Calculated properties

r2SCAN + spin-orbit coupling + Boltzmann transport with a constant relaxation time gives orthorhombic Ge1 Sc1 (Cmcm) (r2SCAN structure, axes c < a < b) (remark: the same calculation in r2SCAN missed its lab check on Hall coefficients for a constant mean free path; so anisotropic that a polycrystal's value can lie far from the mean) an ordinary R_H (B ∥ a, B → 0, 295 K) of -0.686 ×10⁻¹⁰ m³/C, a low-field ordinary Hall constant at 295 K for a field applied along the b direction (positive if hole-like) of 4.72 ×10⁻¹⁰ m³/C, a weak-field ordinary Hall constant at 295 K for a c-axis field (positive if hole-like) of 9.75 ×10⁻¹⁰ m³/C and an ordinary ⟨R_H⟩ (295 K, B → 0, orientation average) of 4.59 ×10⁻¹⁰ m³/C.
PBEsol + Boltzmann transport with a constant mean free path gives triclinic Hf3 Ni7 (P-1) (r2SCAN structure, axes a < b < c) (remark: the same calculation in r2SCAN missed its lab check) an ordinary ⟨R_H⟩ (295 K, B → 0, orientation average) of 1.21 ×10⁻¹⁰ m³/C.
r2SCAN + spin-orbit coupling + Boltzmann transport with a constant mean free path gives tetragonal Co3 Ga16 Y4 (P4/mmm) (r2SCAN structure) (remark: the same calculation in r2SCAN missed its lab check; so anisotropic that a polycrystal's value can lie far from the mean) an ordinary R_H (B ∥ a, B → 0, 295 K) of -17.4 ×10⁻¹⁰ m³/C, a weak-field ordinary Hall constant at 295 K for a c-axis field (positive if hole-like) of 0.707 ×10⁻¹⁰ m³/C and an ordinary ⟨R_H⟩ (295 K, B → 0, orientation average) of -11.3 ×10⁻¹⁰ m³/C.
r2SCAN + Boltzmann transport with a constant relaxation time predicts that PdBe5 (F-43m) (r2SCAN structure) (remark: this method missed its lab check on Hall coefficients for a constant mean free path) has a low-field ordinary Hall constant at 295 K (positive if hole-like) of 19.9 ×10⁻¹⁰ m³/C.
r2SCAN + Boltzmann transport with a constant relaxation time gives hexagonal Pb1 S6 Ta3 (P63/mcm) (r2SCAN structure) (remark: this method missed its lab check on Hall coefficients for a constant mean free path; so anisotropic that a polycrystal's value can lie far from the mean) an ordinary R_H (B ∥ a, B → 0, 295 K) of 6.32 ×10⁻¹⁰ m³/C, a weak-field ordinary Hall constant at 295 K for a c-axis field (positive if hole-like) of 15.0 ×10⁻¹⁰ m³/C and an ordinary ⟨R_H⟩ (295 K, B → 0, orientation average) of 9.21 ×10⁻¹⁰ m³/C.
r2SCAN + spin-orbit coupling + Boltzmann transport with a constant relaxation time predicts that tetragonal Ge3 Ir1 Sr1 (I4mm) (r2SCAN structure) (remark: the same calculation in r2SCAN missed its lab check on Hall coefficients for a constant mean free path; the mean Hall coefficient's sign depends on the scattering that is assumed) has an ordinary R_H (B ∥ a, B → 0, 295 K) of 2.58 ×10⁻¹⁰ m³/C, a weak-field ordinary Hall constant at 295 K for a c-axis field (positive if hole-like) of 3.90 ×10⁻¹⁰ m³/C and an ordinary ⟨R_H⟩ (295 K, B → 0, orientation average) of 3.02 ×10⁻¹⁰ m³/C.
LAK + Boltzmann transport with a constant relaxation time predicts that V8N (P42/mnm) (r2SCAN structure) (remark: the same calculation in r2SCAN missed its lab check on Hall coefficients for a constant mean free path; so anisotropic that a polycrystal's value can lie far from the mean) has an ordinary R_H (B ∥ a, B → 0, 295 K) of 0.550 ×10⁻¹⁰ m³/C, a weak-field ordinary Hall constant at 295 K for a c-axis field (positive if hole-like) of 2.87 ×10⁻¹⁰ m³/C and an ordinary ⟨R_H⟩ (295 K, B → 0, orientation average) of 1.32 ×10⁻¹⁰ m³/C.
LAK + Boltzmann transport with a constant mean free path predicts that hexagonal Mg3 Pt1 (P63/mmc) (r2SCAN structure) (remark: the same calculation in r2SCAN missed its lab check; a component's sign depends on the scattering that is assumed) has an ordinary R_H (B ∥ a, B → 0, 295 K) of -0.326 ×10⁻¹⁰ m³/C, a weak-field ordinary Hall constant at 295 K for a c-axis field (positive if hole-like) of 1.18 ×10⁻¹⁰ m³/C and an ordinary ⟨R_H⟩ (295 K, B → 0, orientation average) of 0.174 ×10⁻¹⁰ m³/C.
r2SCAN + Boltzmann transport with a constant relaxation time predicts that tetragonal Co1 Nb4 P1 (P4/mcc) (r2SCAN structure) (remark: this method missed its lab check on Hall coefficients for a constant mean free path; the mean Hall coefficient's sign depends on the scattering that is assumed) has an ordinary R_H (B ∥ a, B → 0, 295 K) of -6.73 ×10⁻¹⁰ m³/C, a weak-field ordinary Hall constant at 295 K for a c-axis field (positive if hole-like) of -1.14 ×10⁻¹⁰ m³/C and an ordinary ⟨R_H⟩ (295 K, B → 0, orientation average) of -4.87 ×10⁻¹⁰ m³/C.
HSE06 + Boltzmann transport with a constant relaxation time predicts that LaPdO3 (Pnma) (r2SCAN structure, axes c < a < b) (remark: the same calculation in r2SCAN missed its lab check on Hall coefficients for a constant mean free path; the mean Hall coefficient's sign depends on the scattering that is assumed; so anisotropic that a polycrystal's value can lie far from the mean) has an ordinary R_H (B ∥ a, B → 0, 295 K) of -2.03 ×10⁻¹⁰ m³/C, a low-field ordinary Hall constant at 295 K for a field applied along the b direction (positive if hole-like) of 2.84 ×10⁻¹⁰ m³/C, a weak-field ordinary Hall constant at 295 K for a c-axis field (positive if hole-like) of -1.15 ×10⁻¹⁰ m³/C and an ordinary ⟨R_H⟩ (295 K, B → 0, orientation average) of -0.113 ×10⁻¹⁰ m³/C.
r2SCAN + Boltzmann transport with a constant mean free path gives monoclinic Au1 La2 O1 P2 (C2/m) (r2SCAN structure, axes b < c < a) (remark: this method missed its lab check; its Fermi surface is small, so slight doping could change this greatly; it has a gap, or nearly one, in some functional, so may be no metal; a component's sign depends on the scattering that is assumed; the bands' parts of the mean Hall coefficient nearly cancel, so unequal scattering could change even its sign; so anisotropic that a polycrystal's value can lie far from the mean) an ordinary ⟨R_H⟩ (295 K, B → 0, orientation average) of -302 ×10⁻¹⁰ m³/C.
r2SCAN + spin-orbit coupling + Boltzmann transport with a constant mean free path gives hexagonal Ca1 Pb1 Pd1 (P-62m) (r2SCAN structure) (remark: the same calculation in r2SCAN missed its lab check) an ordinary R_H (B ∥ a, B → 0, 295 K) of 2.35 ×10⁻¹⁰ m³/C, a weak-field ordinary Hall constant at 295 K for a c-axis field (positive if hole-like) of 8.27 ×10⁻¹⁰ m³/C and an ordinary ⟨R_H⟩ (295 K, B → 0, orientation average) of 4.32 ×10⁻¹⁰ m³/C.